First-principles data

| Formula | Space group | System | Theory | Percentage ratio of third-order to harmonic forces under classical thermal sampling | 4ph percentage of the scattering rate of heat-carrying modes | Percent of lattice heat conduction due to interband phonon tunneling |
|---|---|---|---|---|---|---|
| CaPd3In2 | P63/mmc | at 300 K | r²SCAN | 24 | 12 | 9 |
| Ga1 Mg2 N4 Ta1 | Pmn21 | temperature: 300 K | r²SCAN | 14 | 2 | 0.00 |
| ordered CdTe0.2Se0.8 | P3m1 | temperature: 300 K | r2SCAN+rVV10 | 25 | 32 | 5 |
| BaZn2Sb2 | Pnma | at 300 K | r2SCAN+rVV10 | 23 | 10 | 10 |
| MgIn2GeN4 | I-42m | at 300 K | r²SCAN | 15 | 4 | 0.00 |
| epsilon-Tm2S3 | - | temperature: 600 K | r²SCAN | 26 | 11 | 6 |
| Mg1 O6 Pt1 Te1 | P-31c | temperature: 300 K | r²SCAN | 12 | 4 | 2 |
| Pd2In3 | P-3m1 | at 300 K | r²SCAN | 22 | 9 | 6 |
| wadsleyite (Mg2SiO4) | - | temperature: 300 K | r²SCAN | 14 | 3 | 4 |
| Ba1 F6 O4 Zr3 | Fm-3m | temperature: 600 K | r²SCAN | 18 | 10 | 27 |
| In2 Mg3 Se6 | R3 | temperature: 600 K | r2SCAN+rVV10 | 30 | 18 | 8 |
| Ca5 P8 | C2/m | temperature: 300 K | r²SCAN | 18 | 9 | 5 |
| LiScF4 | I41/a | at 300 K | r²SCAN | 17 | 7 | 17 |
| Sr6MnN5 | P63/mcm | at 600 K | r²SCAN | 25 | 16 | 29 |
| Fe3BO6 | Pnma | at 600 K | r2SCAN+U | 19 | 10 | 21 |
| O4 Pt1 Zn2 | P4322 | temperature: 300 K | r²SCAN | 15 | 5 | 2 |
| ordered Cd0.5Zn0.5O | P3m1 | temperature: 300 K | r²SCAN | 23 | 18 | 1 |
| Ca1 P2 Sr2 | Cmc21 | temperature: 300 K | r2SCAN+rVV10 | 17 | 5 | 8 |
| ScF3 | R-3c | at 300 K | r²SCAN | 19 | 19 | 19 |
| LiFeSe4O10 | Pnc2 | at 300 K | r2SCAN+U | 16 | 11 | 24 |
| Al2 Cr1 S4 | I-4 | temperature: 600 K | r²SCAN | 26 | 16 | 6 |
| Co1 In2 O6 Sn1 | R3 | temperature: 600 K | r2SCAN+U | 21 | 8 | 10 |
| Pd3 Sb4 Zr3 | I-43d | temperature: 300 K | r²SCAN | 18 | 5 | 10 |
| Ga1 O4 Ta1 | C2/m | temperature: 300 K | r²SCAN | 14 | 10 | 5 |